Pd3Ni2(110) surface in C2/c, d_slab = 8.2 Å by DFT-HSE06 => mean density of states in a window of roughly ±0.2 eV centred on E_F 0.307 states/eV per atom, spin polarization near the Fermi level -34.71 %, largest local spin magnetic moment μ_spin 1.550 Bohr magnetons
Pt2ZnGa2(100) surface in P4/mbm, d_slab = 13.9 Å by r²SCAN+SOC => WF 4.95 eV
InGa2B2Sb5 in Cm, neutral interstitial Cu atom, vs. pure elements, 30 atoms/cell by PET-MAD-S 1.6 (machine-learned potential) (remark: doubtful) => formation enthalpy 1.18 eV
Cu3Au-type PtNi3, substitutional Sc impurity at the Ni site, 1/24 substitution by optPBE-vdW (remark: doubtful: it includes the strain energy of another functional's geometry) => ΔE_sub -2.04 eV
Mg2TiSn in P4/mmm, neutral Ti-on-Mg antisite defect, simulation box of 32 atoms by OFR2 => mean density of states in a window of roughly ±0.4 eV centred on E_F 0.682 states/eV per atom
SrCa2MgAu4(10-10) surface in R-3m, d_slab = 4.3 Å by DFT-r2SCAN => mean density of states in a window of roughly ±0.2 eV centred on E_F 0.514 states/eV per atom
NbMnPt14 in P4/mmm, neutral Pt vacancy (site 5 of 5), 32-atom cell by DFT-r2SCAN => mean density of states in a window of roughly ±0.4 eV centred on E_F 0.947 states/eV per atom, spin polarization near the Fermi level 6.12 %, largest local spin magnetic moment μ_spin 4.183 Bohr magnetons
zircon-type TmCrO4(110) surface, d_slab = 5.0 Å by DFT-r2SCAN (remark: doubtful) => surface energy per unit area 0.79 J/m2
TaTiPtAl3 in P63mc by DFT-PBEsol => E_f -0.63 eV/atom
ZrRuPdGa(100) surface in I-4m2, d_slab = 6.3 Å by DFT-r2SCAN => WF 4.08 eV
MgScRhPd in F-43m by DFT-PBEsol (remark: without LO-TO splitting) => ω_max(Γ) 294 1/cm
Ca2AgGaN in P21/m by DFT-r2SCAN => calculated electronic band gap 0.00 eV
CuC4N3 in Ima2 by HSE06+D3 => calculated electronic band gap 4.15 eV
Co5B2Si in Fmmm, neutral B-on-Si antisite, 32-atom cell, from the pure elements by DFT-HSE06 (remark: doubtful: it includes the strain energy of another functional's geometry) => formation enthalpy 0.91 eV
Pd2CuAl3(101) surface in P4/mmm, d_slab = 8.6 Å by DFT-HSE06 => mean density of states in a window of roughly ±0.2 eV centred on E_F 0.311 states/eV per atom
Ti2Ni2Zn3 in R-3m, substitutional Pt impurity at the Ni site, 1/8 substitution by r²SCAN+rVV10 => ΔE_sub -0.94 eV
YScN2 in R3m, neutral N interstitial, 48-atom cell by mBEEF => total magnetic moment per cell 0.996 Bohr magnetons, largest local spin magnetic moment μ_spin 0.227 Bohr magnetons
Hf6CoIn2 in P-62m by DFT-r2SCAN => E_f -0.25 eV/atom
Ca3SnSe4(110) surface in P4/mmm, d_slab = 11.8 Å by HSE03 => ionization potential 4.37 eV
BiCrS3 in P-1, substitutional Ti impurity at the Bi site, 1/6 substitution by DFT-r2SCAN => total magnetic moment per cell 19 Bohr magnetons, largest local spin magnetic moment μ_spin 2.998 Bohr magnetons
SrZn3 in Pmmn by DFT (LDA) (remark: doubtful: it includes the strain energy of another functional's geometry) => E_f -0.19 eV/atom
CaPt3P in I4mm by OFR2 => mean density of states in a window of roughly ±0.2 eV centred on E_F 0.597 states/eV per atom
MnAl12 in Im-3, substitutional Re impurity at the Mn site, 1/4 substitution by DFT-PBEsol => ΔE_sub -0.37 eV
KMnTe2(100) surface in I-4m2, d_slab = 8.5 Å by PBEsol+DMFT => largest persistent d-electron local moment in the paramagnet 3.932 Bohr magnetons, instantaneous d-shell moment (maximum over sites) 4.033 Bohr magnetons